Simulation summary

Formula, Case, Functional, Remark, Transition-state energy referenced to the vapor-phase reactant [eV]
SiH(CH₃)₃* → SiH(CH₃)₂* + CH₃* on Ru(0001) precovered with 5.9 Cl atoms/nm², A = 1.02 nm², optB88-vdW//rev-vdW-DF2, "the same calculation in rev-vdW-DF2 missed its lab check on clean surfaces' barriers; the barrier may be too high, as the path starts above the reactants' lowest state; any barrier to entering the layer is left out; only an estimate, as no saddle converged", -0.02
N₂H₄* dissociating into NH₂NH* and H* on Mo (110) precovered with 1.1 methylbenzene per square nanometre, A = 1.75 nm², r²SCAN+rVV10//rev-vdW-DF2, the same calculation in rev-vdW-DF2 missed its lab check on clean surfaces' barriers; any barrier to entering the layer is left out, -1.13
reaction Ir(EtCp)(chd)* → Ir(chd)* + (EtCp)* on Ir(111) precovered with 5.6 NH per nm², "1.61 nm² cell, chd: 1,3-cyclohexadiene", r²SCAN+rVV10//rev-vdW-DF2, "the same calculation in rev-vdW-DF2 missed its lab check on clean surfaces' barriers; counts from the reactant's rearranged layer; the top may be too high, as its layer is in a higher form than the reactant's; the search may have missed a lower arrangement of the layer; the path may rise further; only an estimate, as no saddle converged", 0.60
the reaction Rh(MeCp)(chd)* → Rh(chd)* + (MeCp)* on Rh(111) precovered with 7.6 CO per nm², "1.57 nm² cell, chd: 1,3-cyclohexadiene", optB88-vdW//rev-vdW-DF2, the same calculation in rev-vdW-DF2 missed its lab check on clean surfaces' barriers; any barrier to entering the layer is left out; the saddle is mainly another motion than the bond's breaking, -1.77
the reaction SiH2I2* → SiHI2* + H* on Si-terminated C54-TiSi2(111) precovered with 3.7 N(CH3)2 per nm², 1.36 nm² cell, RPBE//rev-vdW-DF2, -, 1.67